{"formula": "bare Ru(0001)", "case": "surface Ru atom (bonded to 9 Ru, and to Cl of the adsorbate; level with the adsorbate-free surface's top heavy atom; one of 3 alike) beside adsorbed atomic Cl, coverage 0.99 per nm²", "xc": "r2SCAN on r2SCAN+rVV10 geometries", "Bader charge of Ru (ground state) [e]": 0.07, "Bader charge of Ru (with the core hole, counting its charge) [e]": -0.20}
{"formula": "clean (110) surface of RuAl", "case": "surface Ru atom (bonded to H, 6 Al and 4 Ru; level with the adsorbate-free surface's top heavy atom; one of 2 alike) beside reacted Pt(MeCp)Me3 (split into C8H12Pt (on Al and Ru), CH3 (on Al and Ru) and H (on Ru)), θ = 1.00 nm⁻²", "xc": "r2SCAN on r2SCAN+rVV10 geometries", "remark": "other products may be lower", "Bader charge of Ru (ground state) [e]": -1.64, "Bader charge of Ru (with the core hole, counting its charge) [e]": -1.51, "range of the initial-state Ru 3d5/2 shifts over the like atoms (highest less lowest) [eV]": 0.07}